Q: What does r²SCAN give for CuGa₂PS₂ (I4̄m2, No. 119)?
A: The elastic stiffness coefficient c44 is 56.65 GPa, the Poisson's ratio ν_H in the Hill approximation is 0.282, the longitudinal wave speed c_L in a polycrystal is 5.789 km s⁻¹, the transverse wave speed c_T in a polycrystalline solid is 3.188 km s⁻¹ and the θ_D from the mean sound velocity is 395.3 K.